Computed values

PBEsol predicts that PmAg5Zn (P42/mmc) has an E_form of -0.18 eV/atom.

r2SCAN+rVV10 gives Ca3BN3 (P4/mmm) an E_form of -1.32 eV/atom.